Simulation summary

At the AM05 level, hexagonal Zr<sub>4</sub>AsC<sub>2</sub>S in P-6m2 (remark: doubtful: it includes the strain energy of another functional's geometry) shows an energy of formation of -1.2 eV per atom.
At the HSE06 level, tetragonal Mg<sub>2</sub>Ti<sub>2</sub>Zr in I4/mmm shows a volume of 20 Å³ per atom.
At the SCAN level, tetragonal In<sub>6</sub>P<sub>5</sub>As in P-4m2 shows a calculated band gap of 0.7 eV.
At the HSE06 level, rhombohedral SrIn<sub>2</sub>P<sub>2</sub> in R-3m shows a lowest optical phonon at the zone centre (negative if imaginary) of 63.25 cm⁻¹.
At the PBEsol level, tetragonal ZrTaRh<sub>2</sub> in P4/mmm shows an energy of formation of -0.6 eV per atom.
At the r2SCAN+SOC level, orthorhombic Ti<sub>2</sub>TaMo<sub>3</sub> in Cmmm shows a volume of 16 Å³ per atom.
According to r2SCAN, orthorhombic Ba<sub>3</sub>Ti<sub>2</sub>O<sub>7</sub> in Fmm2 (at p = 7.5 GPa) (remark: without LO-TO splitting) has a top optical phonon of 650 cm⁻¹.
According to LDA, SrInGaSe4 in I222 (remark: doubtful: it includes the strain energy of another functional's geometry) has an energy of mixing from SrIn2Se4 and SrGa2Se4 in the I422 structure of 2.425 meV/atom.
At the SevenNet-l3i5 (machine-learned potential) level, tetragonal Zr<sub>2</sub>CuSn in P4/mmm shows a lowest optical phonon at the zone centre (negative if imaginary) of 58.84 cm⁻¹.
At the MACE-MPA-0 (machine-learned potential) level, Cu3AgCl4 in I-42m (remark: without LO-TO splitting) shows a top optical phonon of 212 cm⁻¹.
According to SevenNet-l3i5 (machine-learned potential), monoclinic BaTa<sub>2</sub>O<sub>6</sub> in C2/m has a bulk modulus of 89 GPa.
At the r2SCAN level, rhombohedral AlBAsSb in R3m (at p = 8 GPa) shows a volume of 18 Å³ per atom.